First-principles data

ordered CuIn₀.₅Al₀.₅O₂ (space group No. 12) / GGA-PBE (remark: doubtful) / mh* (harmonic average over directions): 3.687 m0
ordered CdPbS₁.₅Se₀.₅ (space group No. 156) / rev-vdW-DF2 / mh* (harmonic average over directions): 0.895 m0
ordered Sn₀.₂₅Ge₀.₂₅Si₀.₅O₂ (space group No. 44), [010] axis strained by +1.5%, remaining dimensions unchanged / optB88-vdW / mh* (harmonic average over directions): 1.518 m0 / strain energy Es: 2.651 meV atom⁻¹ / uniaxial stress (+ tensile, − compressive): 5.734 GPa
barium aluminum tantalate (space group No. 123), at the lattice parameters of Sr₂AlTaO₆ / GGA-PBE (remark: doubtful) / mh* (harmonic average over directions): 1.403 m0
Janus SSeSn (space group No. 156), (0001) plane strained biaxially by -0.75% / LDA (VWN) (remark: doubtful) / mh* (harmonic average over directions): 0.567 m0
La2YAlO6 (space group P4/mmm) / r²SCAN (remark: doubtful) / mh* (harmonic average over directions): 0.688 m0
Cu₃NaO₂ (space group No. 166) / GGA-PBEsol / mh* (harmonic average over directions): 0.769 m0 / G_Hill: 6.62 GPa / Hill Young's modulus EH: 19.28 GPa / C11: 96.52 GPa / C12: 87.09 GPa
AgAlCl₆K₂ (space group No. 225), (001) plane strained biaxially by +0.8% / GGA-PBE (remark: doubtful) / mh* (harmonic average over directions): 1.019 m0
Hf₃N₈Si₃ (space group No. 146), strained +1.12% in shear between [0001] and [1-100] / GGA-PBEsol / mh* (harmonic average over directions): 1.525 m0 / strain energy Es: 0.322 meV atom⁻¹ / shear component of the stress tensor: 0.803 GPa
Al10P8SbAs (space group Pm) / PBE+D3 / mh* (harmonic average over directions): 0.318 m0
ordered Ga₀.₅Al₀.₅Sb (space group No. 160) / PBE+D3(BJ) (remark: doubtful: the result may have an error that comes from the set-up or the analysis) / mh* (harmonic average over directions): 0.277 m0
Sn2GeSiO8 (space group P3m1) / GGA-PBE / mh* (harmonic average over directions): 2.325 m0
α-boron suboxide / SCAN (remark: doubtful) / mh* (harmonic average over directions): 0.514 m0
GeHf₅N₈ (space group No. 6) / GGA-PBE (remark: doubtful) / mh* (harmonic average over directions): 1.669 m0
CaMg3H8 (space group Immm), at 3 GPa / PBE+D3(BJ) / mh* (harmonic average over directions): 0.785 m0
rhombohedral sodium niobate (space group No. 161), [0001] axis strained by +1.5%, remaining dimensions unchanged / GGA-PBE (remark: doubtful) / mh* (harmonic average over directions): 2.722 m0